Computed values

With SCAN+rVV10, we obtain for Li2CaAg2As2(10-11) surface (R-3m, rhombohedral) (11.2 Å film) an electron affinity χ of 3.40 eV.
With LDA, we obtain for Ca2PF(010) surface (Pmmn, orthorhombic) (8.5 Å film) an electron affinity χ of 1.18 eV.
Calculations on Cs2PdSb2(010) surface (Cmcm, orthorhombic) (22.6 Å film) with HISS yield an electron affinity χ of 1.28 eV.
Calculations on the (110) surface of LaGaSe2 (Pmc21) (10.2 Å film) with HSE yield an electron affinity χ of 3.31 eV.
With HSEsol, we obtain for a two-dimensional crystal of indium(II) telluride (R-3m, rhombohedral) (2 layers) an electron affinity χ of 3.97 eV.
Calculations on lead hexafluorozirconate(110) surface (Cmme, orthorhombic) (12.5 Å film) with r2SCAN+rVV10 yield an electron affinity χ of 2.97 eV.
Calculations on Y2Sc2CSn2(001) surface (I4/mmm, tetragonal) (15.5 Å film) with mTASK yield an electron affinity χ of 2.24 eV.
Calculations on the (11-20) surface of SnGe4S4Te (R3m) (7.8 Å film) with HSE yield an electron affinity χ of 3.81 eV.
With HSEsol, we obtain for EuCdPb(11-20) surface (P6_3mc, hexagonal) (5.0 Å film) (remark: doubtful) an electron affinity χ of 3.31 eV.
Calculations on alpha-uranyl oxide(10-10) surface (P-3m1, trigonal) (19.5 Å film) with r²SCAN yield an electron affinity χ of 5.73 eV.
Calculations on Rb2PdCl3I(110) surface (Amm2, orthorhombic) (4.1 Å film) with GGA-PBEsol yield an electron affinity χ of 3.68 eV.
With HSE, we obtain for Ca2NiWO6(010) surface (P2_1/c, monoclinic) (8.3 Å film) an electron affinity χ of 3.16 eV.
With r²SCAN, we obtain for SrMgSe2(10-10) surface (R-3m, rhombohedral) (9.5 Å film) (remark: doubtful: the cells may differ in a second way, such as a distortion that only some of them made, so their differences needn't come from the stated change) an electron affinity χ of 3.15 eV.
Calculations on the (001) surface of MgSi2O5 (Cmcm) (9.6 Å film) with r2SCAN+D3(BJ)-ATM yield an electron affinity χ of 3.46 eV.
With optB86b-vdW, we obtain for a neutral S vacancy (site 2 of 3) in a sheet of Hf2PtS3Se3 (27-atom cell) an electron affinity χ of 5.51 eV.
Calculations on SrCaCu2As2(11-20) surface (P-3m1, trigonal) (4.2 Å film) with GGA-PBEsol yield an electron affinity χ of 2.91 eV.